Computed values

Crystal  Symmetry  Case  Method  Remark  Result
tetragonal HgS₄SnZn₂  I4̄2m  -3% biaxial strain in the (001) plane, other dimensions held  WC  -  direction-averaged hole mass mh (harmonic mean) 1.292 m_0
Ti2Mo2N3  I4/mmm  -  PET-OMat-S (machine-learned potential)  -  softest optical mode frequency at q = 0 (negative if unstable) 96.05 cm⁻¹
tetragonal AsBaY  I4/mmm  -  GAM  -  volume 33 A^3/atom
tetragonal Ba₂CaRuSe₆  I4/m  -1.2% biaxial strain in the (001) plane  DFT-PBEsol  -  net magnetic moment μ 0.0 μB/atom
orthorhombic Al₇Co₂Cu₂Ni₃  Amm2  -2% biaxial strain in the (010) plane  DFT-r2SCAN  -  longest Al–neighbour distance in the first coordination sphere 2.938 Å; lattice strain perpendicular to the (010) planes 1.111 %
tetragonal AsBiGa₂  I4̄2d  at 4.5 GPa  SOGGA11-X  doubtful: the k-mesh, or the interpolation on it, may be too coarse  volume 25 A^3/atom
triclinic C₁₄H₄Br₆N₄  P1̄  -  rVV10  -  softest optical mode frequency at q = 0 (negative if unstable) 32.88 cm⁻¹
Ta2Mo4C3  C2/m  -0.8% biaxial strain in the (001) plane  DFT-PBEsol  -  computed energy gap 0.0 eV
trigonal CGe  P3m1  -  DFT-r2SCAN  doubtful: the cell isn't fully relaxed  conduction-band effective mass 0.45 m_0
SmPt2Zn2  P4/mmm  -  DFT-PBEsol  -  formation energy from the elements -0.7 eV atom⁻¹
In3GaAl2Sb5P  Cm  -  DFT-PBEsol  doubtful: the gap is so narrow that the bands may be inverted  conduction-band effective mass 0.03 m_0
hexagonal GeHfTi  P6̄2m  +1% uniaxial strain along [11-20]  DFT-r2SCAN  -  average transverse strain -0.284 %
NbCo4Ti5  P4/mmm  at 6 GPa  DFT-r2SCAN  -  DOS within ~0.2 eV of EF 0.673 states/eV per atom; spin polarization near EF 34.41 %; highest spin magnetic moment among all atomic sites 1.308 μB
C12H4F4Cl2Se2  P-1  -0.5% uniaxial strain along [010]  HSE06+D3  doubtful  conduction-band effective mass 3.41 m_0
monoclinic AsK₂O₄Y  P2/m  -  DFT-PBEsol  doubtful  conduction-band effective mass 0.54 m_0
monoclinic Al₄Cu₂NbTa  C2  -  DFT-PBEsol  -  volume 15 A^3/atom